InVPF6 (P3, trigonal) by DFT-HSE06 (remark: without LO-TO splitting) → highest optical phonon frequency at Γ 794 cm⁻¹
Cd3S2Se (Immm, orthorhombic) by DFT-r2SCAN → lowest optical-branch frequency at the BZ center (negative for an imaginary mode) 61.84 cm⁻¹
Ga2MgS3Se (P1, triclinic) by SevenNet-l3i5 (machine-learned potential) → E_f -0.9 eV per atom
Al2B3N5 (Imm2, orthorhombic) by DFT-PBEsol → lowest optical-branch frequency at the BZ center (negative for an imaginary mode) 246.0 cm⁻¹, mean κ_lat (T = 300 K) 102.7 W/(m K), mean κ_lat of the monoisotopic crystal at T = 300 K 106.4 W/(m K)